SnGeSeTe in R3m, (11-20) surface, 8.4 Å film | PBE | calculated lowest direct bandgap: 0.715 eV